Au3W (space group Pmmn), [010] axis strained uniaxially by -0.75% | HSE12 | density of states within about 0.2 eV of the Fermi level: 0.704 states/eV per atom
AlTa4 (space group Fmmm) | r²SCAN | density of states within about 0.2 eV of the Fermi level: 1.089 states/eV per atom
SiC (space group P63/mmc) | revTPSS (remark: doubtful: it includes the strain energy of another functional's geometry) | formation energy: 0.2 eV per atom [measured: SiC (phase not stated): formation enthalpy -65.3 kJ/mol, or -0.338 eV/atom (298 K, marked uncertain)]
In2SnGeGa2Se6 (space group Amm2), +0.75% biaxial strain parallel to (001) | GGA-PBEsol | density of states within about 0.4 eV of the Fermi level: 0.390 states/eV per atom | energy relative to the unstrained cell: 0.960 meV/atom | mean in-plane stress, positive in tension: 0.784 GPa